{"compound": "Sr2ScSbO6", "space_group": "#12", "method": "M11", "calculated widest band gap in the vicinity of the Fermi level [eV]": 11.52, "calculated electronic gap between occupied and empty levels [eV]": 11.52}
{"compound": "Sc2TiMnSi2(001) surface", "space_group": "#115", "system": "7.0 Å thin film", "method": "LDA", "calculated bandgap [eV]": 0.00}
{"compound": "PNO", "space_group": "#24", "system": "neutral vacancy on the N sublattice, 48-site supercell, all Δμ = 0 relative to the elemental phases", "method": "PBEsol", "E_f [eV]": 2.96}
{"compound": "MgZr2N3", "space_group": "Pnma", "method": "r2SCAN-L", "electronic DOS in a window of about ±0.4 eV centered on the Fermi energy [states/eV per atom]": 0.172}
{"compound": "Ga6AlAsSb6", "space_group": "#44", "system": "neutral Al antisite on the Sb site (site 3 of 3), 28-site supercell, all Δμ = 0 relative to the elemental phases", "method": "r2SCAN", "remark": "doubtful", "E_f [eV]": 2.00}
{"compound": "Sc4PdNi2Cu", "space_group": "#166", "method": "OFR2", "electronic DOS in a window of about ±0.4 eV centered on the Fermi energy [states/eV per atom]": 0.683}
{"compound": "AuCuSn3", "space_group": "#2", "system": "neutral vacancy on the Sn sublattice (5-fold site), 30-site supercell, all Δμ = 0 relative to the elemental phases", "method": "HSE06", "remark": "doubtful: it includes the strain energy of another functional's geometry", "E_f [eV]": 0.24}
{"compound": "UB2C", "space_group": "Pmma", "system": "(001) surface, 4.1 Å film", "method": "r2SCAN", "electronic DOS in a window of about ±0.2 eV centered on the Fermi energy [states/eV per atom]": 1.083}
{"compound": "La2Rh2In", "space_group": "P4/mbm", "system": "(100) surface, 7.6 Å film", "method": "MS-B86bl", "electronic DOS in a window of about ±0.2 eV centered on the Fermi energy [states/eV per atom]": 0.431}
{"compound": "Sr2Zn3SnGe4", "space_group": "#115", "system": "neutral Zn antisite on the Ge site (site 1 of 3), supercell of 30 atoms", "method": "PBEsol", "electronic DOS in a window of about ±0.4 eV centered on the Fermi energy [states/eV per atom]": 0.288}
{"compound": "SrGaSi", "space_group": "P-6m2", "system": "(11-20) surface, 16.6 Å film", "method": "r2SCAN", "E_surf [J/m2]": 0.83}
{"compound": "Ca2MnI6", "space_group": "#162", "system": "free-standing 2D crystal, N = 2 layers", "method": "rVV10", "cleavage energy [J/m2]": 0.25}